DFT results

MnP-type NiSi (Pnma) was studied in LDA, where its DOS within ~0.2 eV of E_F equals 0.249 states/eV per atom.

C2 Nb1 Si1 (#115) was studied in PBEsol, where its DOS within ~0.2 eV of E_F equals 0.648 states/eV per atom and its average Fermi velocity equals 3.405 10⁵ m/s.

CaCu5-type lanthanum pentanickel (#191) (+1% biaxial strain in the (0001) plane, other dimensions held) was studied in LDA, where its total magnetic moment per atom equals 0.2 μ_B/atom.

Within PBE, N4 Ta1 Ti2 W1 (#156) (+1.5% biaxial strain in the (0001) plane) is found to have a DOS within ~0.2 eV of E_F of 0.416 states/eV per atom.